Computed values

Crystal & Space group & System & Theory & Remark & Result \\
\hline
pristine (-111) facet of m-HfO$_2$ & - & N atom (in C4H12HfN2; bonded to 2 C and Hf) of the adsorbed product of the step Hf(NMe2)3* → Hf(NMe2)2* + NMe2* (earlier: Hf(NMe2)4 dissociates at its bond to NMe2), surface coverage 0.76 nm⁻² & HSE06 ΔSCF on r²SCAN+rVV10 geometries & not checked against measurements; the product may have lower forms & ΔE$_B$(N 1s) vs. N bonded to 2 C and 1 Hf in Hf(NMe2)4(g) -0.23 eV \\
zircon-type HfSiO$_4$ & - & interstitial platinum atom, lowest-energy state along the hop path & r²SCAN & not checked against measurements & ΔV$_{rel}$ (q = +2, E$_F$ = E$_V$) 12.7 Å^3; Ω$_{rel}$ for q = +2 with E$_F$ at the conduction-band minimum 20.6 Å^3 \\
LiF & #225 & under (111)[11-2] shear, all other stress components relaxed & r²SCAN & past the first instability in r2SCAN & volumetric strain at a shear strain of 42% 18.8 %; volumetric strain at a shear strain of 45.5% 21.6 %; volumetric strain at a shear strain of 49% 24.9 % \\
amorphous InGaZnO$_4$ (a-InGaZnO$_4$) & - & O atom (bonded to 2 In and 1 Ga; 3.48 Å from the defect) at an O vacancy with one H 3.4 Å away (charge -1; as H on metal; the missing O was bonded to 3 In and 1 Ga; the metals nearest to the vacant site are Ga at 1.5 Å, Zn at 1.9 Å, Ga at 2.2 Å, Zn at 3.2 Å and Ga at 3.3 Å) & r²SCAN & such values missed their lab check; a learned potential made the glass; metals trap two of the electrons, and in HSE06 such forms are almost never as stable as charge +1 & NQCC C_Q for ¹⁷O 5.41 MHz; quadrupole asymmetry parameter η 0.51 \\
polar orthorhombic (Pca21) Hf$_{0.5}$Zr$_{0.5}$O$_2$ with Ca on 6.25% of the cation sites and compensating vacancies on 3.12% of the O sites & - & +2% biaxially strained (001) film, disorder represented by a single Hf$_{15}$Zr$_{15}$Ca$_2$O$_{62}$ SQS, concerted polarization flip, polar and spacer layers exchanging roles & r²SCAN+rVV10 & this method missed its lab check; real films switch at far lower fields & intrinsic switching field from the maximum slope of the energy path, forward 10.2 MV/cm; E$_c$,int from the path's maximum slope, backward direction 9.8 MV/cm \\
amorphous In-Zn oxide (In:Zn = 5:1) & - & In atom (bonded to 6 O; 3.84 Å from the defect) at interstitial H (charge -1; as H on metal; nearest metals Zn at 1.7 Å, In at 2.2 Å, In at 2.4 Å, Zn at 3.1 Å and In at 3.1 Å) & LAK on r²SCAN geometries & such values missed their lab check, which had only other elements; a learned potential made the glass; usually not the lowest form at this charge; includes a lasting rearrangement of the glass & QCC C_Q for In-115 -274 MHz \\
single cobalt atom on the (110) face of rhodium & - & - & transition-state theory on r²SCAN+rVV10 with PBEsol's prefactor & this method missed its lab check on barriers; the slab's magnetism may be an artefact & k$_{hop}$,2 per path, second-easiest direction (T = 25 °C) 2e-11 s⁻¹; k$_{hop}$,2 per path, second-easiest direction (T = 100 °C) 8.7e-07 s⁻¹; k$_{hop}$,2 per path, second-easiest direction (T = 250 °C) 0.16 s⁻¹; k$_{hop}$,2 per path, second-easiest direction (T = 400 °C) 140 s⁻¹ \\
Al$_7$BN$_8$ & #8 & vanadium at the boron position, ordered alloy, elemental reference states for all atomic chemical potentials & rev-vdW-DF2 with HSE06 band edges & not checked against measurements & formation energy for E$_F$ in the middle of the band gap -0.06 eV; thermodynamically stable charge state at E$_F$ = E$_{VBM}$ + E$_g$/2 0.00 e \\
cubic Y$_2$O$_3$ & #206 & germanium-nitrogen pair (Ge$_{\mathrm{Y}}$–N$_{\mathrm{O}}$), charge state +1, total spin 1/2, Y site with CN = 6 (avg. Y–O 2.28 Å), point group ≈ C1 & DD-PBE0 on HSE06 geometries & - & summed spin population Σρ(Ge) -0.01 electrons; summed spin population Σρ(N) 0.87 electrons; summed spin population Σρ(O) 0.13 electrons; summed spin population Σρ(Y) 0.01 electrons \\
OsSi & #221 & freestanding 1.46-nm-thick (110)-oriented thin film, 7 atomic layers thick, [1-10] transport direction, T = 300 K & RPBE on rescaled r²SCAN geometries & not checked against measurements & Sharvin conductance per unit width with E$_F$ shifted by -0.2 eV 11.0 G₀/nm; Sharvin conductance per unit width with E$_F$ shifted by -0.1 eV 9.09 G₀/nm; Sharvin conductance per unit width with E$_F$ shifted by +0.1 eV 6.55 G₀/nm; Sharvin conductance per unit width with E$_F$ shifted by +0.2 eV 6.74 G₀/nm \\
amorphous In-Ga mixed oxide with a molar In-to-Ga ratio of 1:5 & - & O atom (bonded to 3 Ga; 2.57 Å from the defect) at an O vacancy holding one H (charge -1; as H on metal; the missing O was bonded to 3 Ga; nearest metals Ga at 1.7 Å, Ga at 1.8 Å, Ga at 2.2 Å, In at 3.2 Å and Ga at 3.4 Å) & HSE06 on r²SCAN geometries & such values missed their lab check; a learned potential made the glass; metals trap two of the electrons, and in HSE06 such forms are almost never as stable as charge +1 & NQCC C_Q for ¹⁷O 6.72 MHz \\
gaseous Co(CO)2(NO)(N2) & - & name: dicarbonyl(dinitrogen)(nitrosyl)cobalt & binary-encounter-Bethe (BEB) theory on G0W0 levels//ωB97X-D3(BJ) & not checked against measurements; spin-contaminated & maximum total electron-impact ionization cross section 16.1 Å²; electron energy at the ionization cross section maximum 100 eV \\
fluorinated β-Ga$_2$O$_3$(010) (2.9 nm⁻² terminal F, 8.7 nm⁻² bridging F) & - & etch step HCl(g) → Cl (on 1 Ga) + H (on 1 O) (HCl splitting its H-Cl bond, starting over Ga and O), supercell cross-section 1.37 nm² & HSE06-D3(BJ)//r²SCAN+rVV10 & not checked against measurements; the surface is metastable, as it has a lower form & energy of adsorption before reaction (negative = favourable) -0.62 eV; product energy relative to the separated reactants -0.64 eV; reaction energy of the same dissociation, from separated reactants to the lowest product found (bonding may differ from the equation) -1.03 eV \\
reaction RuCp2* → Ru(cyclo[CCHCHCHCH])(Cp)* + H* on Al/Ru-terminated RuAl(110) & - & - & harmonic transition-state theory on RPBE//rev-vdW-DF2 & - & log10 γ at 300 °C, γ = reaction probability per gas-surface collision -8.8 \\
*H$_2$O → *OH + *H on C$_2$H$_5$*-precovered Ru(10-15), 5.9 C$_2$H$_5$* nm⁻² & - & cell cross-section 1.35 nm^2 & rev-vdW-DF2 & not checked against measurements; the layer rearranges into a lower form than its reference; the layer has a lower arrangement that the search missed; the search may have missed a lower arrangement of the layer & reaction energy E$_{rxn}$, non-interacting separate adsorbates -0.64 eV \\
NbSi$_2$ & #180 & W$_{\mathrm{i}}$ migration & PBEsol on r²SCAN geometries & not checked against measurements & activation energy for migration in three dimensions 0.77 eV; dissolution energy of W at the rate-limiting saddle point (reference: bulk tungsten) 6.07 eV \\
monoclinic ZrO2 & P21/c & Al on Zr's site next to Si on Zr's site, charge 0, spin 1/2, about C1 symmetry, nucleus: O with 1 Si at 1.66 Å and 2 Zr at 2.21 to 2.78 Å, 2.12 Å from the atom with the most spin & r²SCAN on HSE06 geometries & a lower, rearranged state exists; in a test radical the isotropic part was over 25% off the all-electron value & ¹⁷O isotropic hyperfine coupling constant -87.4 MHz; A$_{dip}$(¹⁷O) (A∥ = A$_{iso}$ + 2A_dip) -62.1 MHz \\
ZnO (hexagonal, P63mc) with 2.78% V occupancy on the Zn site (1.2×10²¹ cm⁻³) & - & regularly spaced neutral dopants, constrained to the pristine r2SCAN cell, no SO coupling & TASK on r²SCAN geometries & the same calculation in HSE06 missed its lab check & optical effective mass along the c axis (undoped host, rigid bands, same electron concentration) 0.447 mₑ; basal-plane (⊥ c) electron conductivity mass of the pristine host under equivalent rigid-band n-type doping 0.467 mₑ \\
OH-terminated α-cristobalite SiO$_2$(101) with 4.9 single Si-OH groups per nm² & - & band of the rock of NH2 bonded to Hf and N (mixed with the twist of NH2 bonded to Hf and N; one mode per cell) at the reacting site after the step O-HfCl3* + N2H4 → O-HfCl2(NHNH2)* + HCl (earlier: HfCl4 binds at O-H and loses Cl as HCl), supercell cross-section 1.6 nm² & GGA-PBEsol & not checked against measurements; another conformer than in r2SCAN+rVV10; the product may have lower forms; rough, from few k-points & I$_{IR}$ per cell (in-plane, x + y) 99 km/mol \\
the reaction CH3C(CH)NH2* → CH2C(CH)NH2* + H* on Al/Cu-terminated θ-CuAl2(101) & - & - & r²SCAN+rVV10//rev-vdW-DF2 & the same calculation in rev-vdW-DF2 missed its lab check & activation energy (E$_a$) relative to the adsorbed reactant state 1.22 eV \\
gaseous Ni(OH)(dmamp) & - & name: (1-dimethylamino-2-methyl-2-propoxo)(hydroxo)nickel & ωB97M-V//ωB97X-D3(BJ) & not checked against measurements & ionization energy (adiabatic) 8.07 eV; vertical EA 0.23 eV; adiabatic electron affinity (AEA) 0.62 eV; vertical detachment energy of the anion 1.06 eV \\
cubic GaAs & - & platinum at the gallium position, charge +1, spin 1, about Cs symmetry, nucleus: As with 1 Pt at 2.43 Å and 3 Ga at 2.46 to 2.50 Å, 2.43 Å from the atom with the most spin, mean of 2 alike & PBEsol on HSE06 geometries & the ground state is unsure; sensitive to the k-mesh; the isotropic part lacks core polarization; in a test radical the isotropic part was over 25% off the all-electron value & isotropic hyperfine coupling to arsenic-75 39.2 MHz; axial hyperfine interaction parameter b for ⁷⁵As (where A∥ = a + 2b) 21.3 MHz \\
one zinc atom on an unsupported 1T-phase PtS$_2$ monolayer with one sulfur vacancy on the upper side & - & landing site when arriving from above, periodic 47-atom sheet & r²SCAN+rVV10 & - & highest occupied level relative to vacuum on the atom side -5.77 eV; lowest unoccupied level relative to vacuum on the atom side -5.08 eV \\
nitrogen at the Σ5 (210)[001] symmetric tilt grain boundary in fcc gold & - & area per solute atom of 0.76 nm² & r²SCAN & not checked against measurements & ΔE$_{FS}$, interstitial solute from bulk Au to the cleaved surface, solute not relocated after cleavage (negative if bound) -1.18 eV \\
hexagonal BN & - & beryllium-nitrogen pair (Be$_{\mathrm{B}}$–N$_{\mathrm{B}}$), at the measured lattice, charge 0, spin 1/2, about Cs symmetry, nucleus: B with 3 N at 1.43 to 1.48 Å, 2.47 Å from the atom with the most spin & r²SCAN on HSE06 geometries & in a test radical the isotropic part was over 25% off the all-electron value & isotropic component of the boron-11 hyperfine interaction -3.17 MHz; dipolar hyperfine coupling T of ¹¹B (A∥ = a$_{iso}$ + 2T) 0.60 MHz \\
In-site-doped In$_2$O$_3$ (Ia-3) with [As]/([As] + [In]) = 3.12% (9.5×10²⁰ cm⁻³) & - & neutral dopants periodically arranged on sites of symmetry 1 with 6-fold oxygen coordination, undoped lattice constants from r2SCAN, SOC omitted & TASK on r²SCAN geometries & not checked against measurements; another form is close in energy, and other methods may prefer it & theoretical mean energy of the lowest impurity band in the gap above the valence band edge 0.09 eV; theoretical lower band edge of the lowest impurity band inside the band gap above the valence-band top 0.04 eV; theoretical maximum energy of the lowest defect band in the gap above the valence band edge 0.11 eV; filling fraction of the lowest-lying in-gap impurity band 100 %; As site-projected fraction of the lowest impurity band in the gap 0.0 %; weight on atoms neighboring As of the lowest impurity band in the band gap 31 % \\
bulk AlSb (F-43m) in which Cd substitutes for 6.25% of the Al (N_Cd = 1.1×10²¹ cm⁻³) & - & host at its undoped r2SCAN+rVV10 lattice constants, with regularly spaced neutral dopants & r²SCAN & the same calculation in HSE06 missed its lab check & relative spin-orbit correction to the hole conductivity mass (host bands held rigid, equal hole density) 28 % \\
amorphous Ga-Zn oxide (Ga:Zn = 1:5) & - & Zn atom (bonded to 4 O; 3.96 Å from the defect) (the lower in coupling of 2 such) at an O vacancy (charge +2; the missing O was bonded to 1 Ga and 3 Zn; nearest metals Zn at 2.3 Å, Zn at 2.4 Å, Zn at 2.5 Å, Ga at 3.1 Å and Zn at 3.4 Å) & HSE06 on r²SCAN geometries & such values missed their lab check; a learned potential made the glass; includes a lasting rearrangement of the glass & zinc-67 quadrupolar coupling C_Q 18.7 MHz \\
GaN(0001), with three Cl for every four top Ga atoms & - & ligand transfer Cl* + Hhfac → hfac* + HCl, which hands hfac to a top Ga atom (originally bonded to 3 N and 2 Cl), 1.05 nm² cell & ωB97M-V//r²SCAN+rVV10 & not checked against measurements; includes a rearrangement after desorption; other bonds change too; the polar slab has an unscreened field & desorption energy (E$_{des}$) of the gas-phase product -0.08 eV \\
anatase TiO2 with 4 Sb for Ti and 1 Ti vacancy in 16 formula units & - & lowest arrangement found, stress-free, space group P1, the ideal anatase cell's axes a ≤ b & r²SCAN+rVV10 & not checked against measurements & a 3.812 Å; b lattice parameter 3.839 Å; c-axis lattice constant 9.604 Å; volume per formula unit 35.13 Å^3; greatest deviation of any interaxial angle from 90° 0.1 deg \\
θ-Al$_2$O$_3$ & - & fluorine-fluorine pair (F$_{\mathrm{O}}$–F$_{\mathrm{O}}$), ground-state configuration in each charge state & HSE & not checked against measurements & ΔV$_{rel}$ (q = -1, E$_F$ = E$_V$) 9.0 Å^3; Ω$_{rel}$ for q = -1 with E$_F$ at the conduction-band minimum 1.8 Å^3 \\
ScAl$_2$ & #227 & freestanding 1.07-nm-thick (100)-oriented thin film, 11 atomic planes, Al termination top and bottom, 300 K, I ∥ the less conductive in-plane <110> axis, sphere-projected & r²SCAN & - & layer-resolved ballistic conductance fraction (layer 7 from the top, Al plane) 2.4 %; layer-resolved ballistic conductance fraction (layer 8 from the top, Sc plane) 13.3 %; layer-resolved ballistic conductance fraction (layer 9 from the top, Al plane) 2.2 %; layer-resolved ballistic conductance fraction (layer 10 from the top, Sc plane) 12.5 %; layer-resolved ballistic conductance fraction (layer 11 from the top, Al plane) 3.7 % \\